First-principles data

compound	symmetry	theory	logarithmic derivative of the magnetic moment with respect to volume	hydrostatic bulk modulus [GPa]
Ca3La2Y2	Cmmm	r2SCAN	1.62	24.1